Simulation summary

La<sub>5</sub>Ir<sub>2</sub>Sn<sub>2</sub> (space group Cmce) by r2SCAN → N_5d(E<sub>F</sub>) of La in states/(eV·La atom) 0.80, N_4f(E<sub>F</sub>) of La in states/(eV·La atom) 0.079, N_5d(E<sub>F</sub>) of Ir in states/(eV·Ir atom) 0.24, N_5s(E<sub>F</sub>) of Sn in states/(eV·Sn atom) 0.027, N_5p(E<sub>F</sub>) of Sn in states/(eV·Sn atom) 0.48
W7Mo (space group Im-3m) by r2SCAN → N_5d(E<sub>F</sub>) of W in states/(eV·W atom) 0.32, N_4d(E<sub>F</sub>) of Mo in states/(eV·Mo atom) 0.41